Simulation summary

PaSc<sub>2</sub>Fe (space group Cmcm) was studied in r2SCAN, from the optical spectrum, where its intraband plasma frequency equals 2.38 eV. AgReF6 (space group P42/mcm) was studied in r2SCAN, where its ΔH<sub>f</sub> equals -2.09 eV/atom. Within r2SCAN+rVV10, In<sub>2</sub>SnSe (space group I-42d) is found to have a ΔH<sub>f</sub> of -0.28 eV/atom. Li2Sr2Zn (space group Immm) was studied in Meep, on r2SCAN+rVV10, where its WGP extinction ratio at 365 nm equals 7.5 dB and its wire-grid transmittance T at λ = 365 nm equals 49 %.